DFT-r2SCAN gives Sr2AuO3 (space group Immm, No. 71) a field gradient Vzz (Au) of 39.4 ×10²¹ V/m² and a field gradient's asymmetry (Au) of 0.25. DFT-r2SCAN predicts that Cs2RbNp2O7 (space group P21) has a formation energy of -2.8 eV per atom. r2SCAN+U predicts that Mn2(SO4)(OH)2 (space group C2/c) (at 300 K) has a four phonon percent of heat carrying phonons scattering of 12 and a tunnelling percent of conductivity of 14. r2SCAN + spin-orbit coupling predicts that hole carriers in Ba2Sn (space group Pnma, No. 62) (remark: The undoped crystal's own electrons and holes change the coefficient by 10 μV/K or more up to 10¹⁹ per cm³ at 600 K and up to 10²⁰ at 900 K, and the second set's often at heavier doping and lower temperature too. Those values, of which some even have their sign reversed, hang on the gap, and on giving electrons and holes the same relaxation time. r2SCAN usually makes a gap too narrow. HSE06 gives these bands a gap of 0.38 eV) has a Seebeck coefficient at 900 K (doping 1e+19 per cm³) of 19 μV/K. DFT-r2SCAN gives the 193Ir Mössbauer spectrum of Y3RhIr2InSn2 (space group Amm2) a quadrupole splitting (Ir) of 5.93 mm/s, a field gradient Vzz (Ir) of 38.1 ×10²¹ V/m² and a field gradient's asymmetry (Ir) of 0.25. DFT-r2SCAN gives CsV2Cl6 (space group C2/m, No. 12) a Curie temperature of 50 K, a mean field temperature of 126 K, a Curie Weiss temperature of 126 K, a magnon bandwidth of 50 meV, a spin wave stiffness of 25 meV Å² and an exchange stiffness of 0.19 pJ/m. DFT-r2SCAN gives NbP4O12 (space group C2/c, No. 15) (at T = 600 K) a lattice thermal conductivity (a) of 2.0 W/(m K), a lattice thermal conductivity (b) of 1.4 W/(m K) and a lattice thermal conductivity (c) of 1.3 W/(m K). DFT-r2SCAN gives IrPd3In4 (space group P4/mmm) a field gradient Vzz (Ir) of 1.54 ×10²¹ V/m², a field gradient's asymmetry (Ir) of 0.00, a quadrupole coupling size (Ir) of 30.4 MHz and a highest NQR line (Ir) of 15.2 MHz. DFT-r2SCAN gives V6CrSn (space group Pm-3, No. 200) a Curie Weiss temperature of 178 K. r2SCAN+rVV10 shifted to the HSE06 gap predicts that Zr2ICl5 (space group Amm2, No. 38) has a direct absorption at 589 nm of 22 per μm. DFT-r2SCAN gives Ni5SbP (space group P4/mmm, No. 123) a lowest plasmon of 20.69 eV. DFT-r2SCAN gives La4PtSn (space group P2_1/m, No. 11) a field gradient Vzz (Pt) of 22.8 ×10²¹ V/m², a field gradient's asymmetry (Pt) of 0.26 and a field gradient's asymmetry (Sn) of 0.64. r2SCAN+rVV10 predicts that CaAuScTe3 (space group P21/m) has a field gradient Vzz (Au) of 11.0 ×10²¹ V/m² and a field gradient's asymmetry (Au) of 0.63. r2SCAN+rVV10 gives amorphous As10Te90 a mean bond length of 2.772 Å. HSE06 + spin-orbit coupling predicts that holes in Zr2N2Se (space group P63/mmc) has a Seebeck coefficient at 600 K (doping 1e+18 per cm³) of 561 μV/K, a Seebeck coefficient at 600 K (doping 1e+19 per cm³) of 365 μV/K, a Seebeck coefficient at 600 K (doping 1e+20 per cm³) of 183 μV/K and a Seebeck coefficient at 600 K (doping 1e+21 per cm³) of 71 μV/K. r2SCAN with HSE06 band edges predicts that Ba on Au's site in BaAuSF (space group Cmme) (in the growth that favours it most) (remark: further charges may be stable) has a formation energy with Fermi level at valence band top (charge +1) of 1.28 eV.